Q: What does PET-OMat-S (machine-learned potential) give for wurtzite CdO (+3% biaxial strain in the (11-20) plane)?
A: The minimum optical phonon frequency ω_min at the Γ point (imaginary modes negative) is 51.60 cm^-1.

Q: What does PET-OMat-S (machine-learned potential) give for Fe₆PtGa (P4/mmm)?
A: The minimum optical phonon frequency ω_min at the Γ point (imaginary modes negative) is 105.6 cm^-1.

Task: estimate the LDA result for CrMoO6 (P4212).
Answer: minimum optical phonon frequency ω_min at the Γ point (imaginary modes negative) -595.9 cm^-1

Q: What does CHGNet 0.3.0 (machine-learned potential) give for α-Zr?
A: The minimum optical phonon frequency ω_min at the Γ point (imaginary modes negative) is 41.40 cm^-1.

Q: What does PBE+D3(BJ) give for 1T-NbS₂?
A: The minimum optical phonon frequency ω_min at the Γ point (imaginary modes negative) is 231.3 cm^-1.

Q: What does SevenNet-l3i5 (machine-learned potential) give for CuZnO₂ (Pmc2₁)?
A: The minimum optical phonon frequency ω_min at the Γ point (imaginary modes negative) is 49.58 cm^-1.

Q: What does r2SCAN+D4 give for BiSbSe₃ (R3m)?
A: The minimum optical phonon frequency ω_min at the Γ point (imaginary modes negative) is 44.18 cm^-1.

Task: estimate the PET-OMAD-S (machine-learned potential) result for AlTaO₄ (I4₁/amd).
Answer: minimum optical phonon frequency ω_min at the Γ point (imaginary modes negative) 134.9 cm^-1

Task: estimate the PBE result for L12 Fe₃Ga (-1.6% uniaxial strain along [001]).
Answer: minimum optical phonon frequency ω_min at the Γ point (imaginary modes negative) 182.0 cm^-1

Task: estimate the bond-order (force field) result for CdZnTe₂ (P3m1) (+1.5% uniaxial strain along [11-20]).
Answer: minimum optical phonon frequency ω_min at the Γ point (imaginary modes negative) 61.78 cm^-1

Q: What does PBEsol give for YInO3 (R32)?
A: The minimum optical phonon frequency ω_min at the Γ point (imaginary modes negative) is 135.0 cm^-1, the relative permittivity ε_r (electronic contribution, averaged over directions) is 4.483, the n_∞ (orientational average) is 2.117 and the Δn (n_e − n_o) is -0.071.

Q: What does SevenNet-l3i5 (machine-learned potential) give for InAl2Sb3 (P3m1) (-0.5% uniaxial strain along [0001])?
A: The minimum optical phonon frequency ω_min at the Γ point (imaginary modes negative) is 31.77 cm^-1.

Q: What does PBE+D3(BJ) give for Se (P3₁21) (-3% biaxial strain in the (0001) plane)?
A: The minimum optical phonon frequency ω_min at the Γ point (imaginary modes negative) is 131.3 cm^-1.

Q: What does PET-OMAD-S (machine-learned potential) give for AgBS2 (R3m)?
A: The minimum optical phonon frequency ω_min at the Γ point (imaginary modes negative) is 58.69 cm^-1.

Task: estimate the PBEsol result for MoPt2-type VNi₂ (+1% uniaxial strain along [100]).
Answer: minimum optical phonon frequency ω_min at the Γ point (imaginary modes negative) 192.6 cm^-1

Task: estimate the rVV10 result for Ge₂Ga₂Te₅ (P-3m1) (on the lattice of Ge2Sb2Te5).
Answer: minimum optical phonon frequency ω_min at the Γ point (imaginary modes negative) -82.62 cm^-1

Q: What does PET-MAD-S 1.6 (machine-learned potential) give for SrSiN2 (P4/nmm)?
A: The minimum optical phonon frequency ω_min at the Γ point (imaginary modes negative) is 150.5 cm^-1.

Task: estimate the LDA result for NbP (P-6m2) (-2.25% biaxial strain in the (10-10) plane).
Answer: minimum optical phonon frequency ω_min at the Γ point (imaginary modes negative) 373.9 cm^-1

Task: estimate the PBEsol result for GeSi₇ (Amm2) (+1% uniaxial strain along [001]).
Answer: minimum optical phonon frequency ω_min at the Γ point (imaginary modes negative) 83.01 cm^-1

Task: estimate the MACE-MPA-0 (machine-learned potential) result for Hf₅B₄N (R-3m).
Answer: minimum optical phonon frequency ω_min at the Γ point (imaginary modes negative) 60.64 cm^-1

Task: estimate the PET-OMAD-S+D3(BJ) (machine-learned potential) result for TaVO₅ (Pmn2₁) (-0.8% biaxial strain in the (010) plane).
Answer: minimum optical phonon frequency ω_min at the Γ point (imaginary modes negative) 15.11 cm^-1

Q: What does MACE-MPA-0 (machine-learned potential) give for HgSn₂ (Fm-3m)?
A: The minimum optical phonon frequency ω_min at the Γ point (imaginary modes negative) is 56.84 cm^-1.

Task: estimate the MACE-MPA-0 (machine-learned potential) result for CdZnO2 (R3m).
Answer: minimum optical phonon frequency ω_min at the Γ point (imaginary modes negative) 62.94 cm^-1

Task: estimate the PBEsol result for Sc₃GaN₄ (C2/m).
Answer: minimum optical phonon frequency ω_min at the Γ point (imaginary modes negative) 110.5 cm^-1